| Compound | Space group | Case | Functional | Remark | Result |
|---|---|---|---|---|---|
| *CH₂CHCO → *CHCHCO + *H over Co(0001) | - | - | rev-vdW-DF2 | not checked against measurements | reaction energy for separately adsorbed reactants and products -0.12 eV |
| hydroxylated α-Al2O3(0001), with 15.3 bridging OH per nm² | - | surface O atom (bonded to Al, and to Si of the adsorbate; accepting an H bond from O; 0.3 Å above the adsorbate-free surface's top heavy atom) beside the adsorbed product of the step O-H* + SiCl4 → O-SiCl3* + HCl, coverage 0.73 per nm² | r²SCAN ΔSCF on r²SCAN+rVV10 geometries | its lab check passed, but had no case like this; the product may have lower forms | O 1s core-electron binding energy (CEBE) from the adsorbate-free substrate's vacuum level on a scale anchored to one measured line 535.53 eV; O 1s binding energy shift relative to the substrate peak 1.29 eV; O 1s XPS shift due to initial-state effects, measured from the substrate's own peak 1.13 eV; final-state component of the O 1s CLS (referenced to the substrate line) 0.16 eV |
| GaN | - | Niᵢ center, charge +2, spin 1, about C3v symmetry, nucleus: N with 4 Ga at 2.01 to 2.06 Å and 1 Ni at 2.08 Å, 2.08 Å from the atom with the most spin, mean of 3 alike | HSE06 | - | isotropic hyperfine parameter A_iso of ¹⁴N 8.98 MHz; axial part b of the ¹⁴N hyperfine interaction (A∥ = a_iso + 2b) 1.93 MHz; ¹⁴N NQCC 0.78 MHz; electric field gradient asymmetry parameter 0.46; spin density integrated over the atom's Voronoi cell 0.056 electrons; s contribution to the site's PAW-sphere spin magnetisation 0.006 electrons |
| TaAs | I41md | free-standing 0.52 nm thick (100) film, 3 atomic layers, 300 K, current along [001] | r2SCAN | not checked against measurements | ballistic conductance per unit width 1.20 G₀/nm; ballistic electrical conductance divided by cross-section area 0.181 ×10¹⁵ S/m²; Sharvin conductance per unit area relative to the bulk value 9.77; conductivity relative to bulk at the same constant relaxation time 7.63 |
| the aqueous cleavage of the Si-O bond of Si(OH)3-OSi(OH)3 (a cluster model of SiO2) by HF | - | 3 further explicit waters, etchant at 1 mol/L, associative path | r²SCAN-D4/SMD//B3LYP-D4 | this method missed its lab check | free energy of the product complex with respect to the isolated reactants at 25 °C -6.9 kJ/mol |
| COS(ads) on clean W(110) | - | coverage 0.88 per nm², reacted: split into CO (on W) and S (on W), 1 S-C bond opened | rev-vdW-DF2 | the same calculation in r2SCAN+rVV10 missed its lab check; other products may be lower | reactive adsorption energy E_ads vs. gas-phase adsorbate (more negative = stronger binding) -4.55 eV |
| the gas-phase dissociation CH2FCF2⁻ (in loosely held pieces) → CF2 + CH2F⁻ | - | parent molecule: 1,1,2-trifluoroethyl radical | ωB97M-V//ωB97X-D3(BJ) | not checked against measurements | 0 K dissociation energy 4.32 eV |
| Nb₂CS MAX phase | P6₃/mmc, No. 194 | r2SCAN-optimized geometry | LAK + Boltzmann transport with a constant mean free path | not checked against measurements | transverse orbital magnetoresistance Δρ/ρ at Bλ = 100 T nm (averaged over three axes) 1.9 %; transverse orbital magnetoresistance Δρ/ρ at Bλ = 1000 T nm (averaged over three axes) 51 %; longitudinal orbital magnetoresistance Δρ/ρ at Bℓ = 100 T nm, averaged over three axes 0.54 %; longitudinal orbital magnetoresistance Δρ/ρ at Bℓ = 1000 T nm, averaged over three axes 11 % |
| reaction Ni(iPr-dad)2* → Ni(CH3CH(CH3)NCHCHNC(CH3)CH3)(iPr-dad)* + H* on Ni/Si-terminated NiSi(111) | - | iPr-dad: 1,4-diisopropyl-1,4-diazabutadiene | harmonic transition-state theory on RPBE//rev-vdW-DF2 | the reactant is unbound in this method, so this means little | log10 k_fwd (s⁻¹) at 200 °C 13.0; log10 k_fwd (s⁻¹) at 300 °C 13.1; log10 k_fwd (s⁻¹) at 400 °C 13.1 |
| the reaction CH3CH2CH2C* → CH3CH2CHC* + H* on Ru(10-11) | - | - | r²SCAN+rVV10//rev-vdW-DF2 | the same calculation in rev-vdW-DF2 missed its lab check | activation barrier relative to the adsorbed reactant 0.53 eV |
| pseudomorphic Ru film on the bare MgO(100) surface | - | - | rev-vdW-DF2 | the same calculation in r2SCAN+rVV10 missed its lab check on wetting | energy cost per film atom of growing monolayer 1 from strain-free bulk metal (negative when wetting is favoured) 3.31 eV; formation energy per atom of monolayer 2 relative to the unstrained bulk metal -0.59 eV; formation energy per atom of monolayer 3 relative to the unstrained bulk metal 0.85 eV; Δγ for the first monolayer, bulk-metal reference 6.02 J/m^2; mean adatom binding energy in the first ML, gas-phase atom reference (positive = bound) 3.85 eV |
| CH₂CCHC/ScSi(010) (Sc/Si-terminated, axis convention c < a < b) | - | - | rev-vdW-DF2 | - | closest C(ads)–Si(surf) contact 2.00 Å; closest C(ads)–Sc(surf) contact 2.15 Å; length of the longest C-C bond within the adsorbed species 1.43 Å; longest C-H bond length in the adsorbate 1.11 Å |